Calculated properties

r2SCAN run on rhombohedral CaLi4P2 (No. 166) finished: effective mass of electrons = 0.47 mₑ
r2SCAN run on tetragonal AlKTe2 (No. 122) finished: effective mass of electrons = 0.33 mₑ
r²SCAN+rVV10 run on InPS4 (I-4) finished: effective mass of electrons = 0.78 mₑ
r²SCAN+rVV10 run on SbSeBr (F-43m) finished: effective mass of electrons = 0.38 mₑ
r2SCAN run on GaSbO4 (Cmmm) finished: effective mass of electrons = 0.25 mₑ
r2SCAN run on orthorhombic Ga2Se3 finished: effective mass of electrons = 0.19 mₑ
r2SCAN run on rhombohedral ScLiS2 (No. 166) finished: effective mass of electrons = 0.61 mₑ
r²SCAN+rVV10 run on trigonal BiSI (No. 156) finished: effective mass of electrons = 1.41 mₑ
r²SCAN+rVV10 run on triclinic GaPSeS3 (No. 1) finished: effective mass of electrons = 0.86 mₑ
r2SCAN run on CaBiS2I (C2/m) finished: effective mass of electrons = 0.46 mₑ
r2SCAN run on orthorhombic InScS2Cl2 (No. 59) finished: effective mass of electrons = 2.24 mₑ
r2SCAN run on rhombohedral ZnCd2TeO6 (No. 146) finished: effective mass of electrons = 0.24 mₑ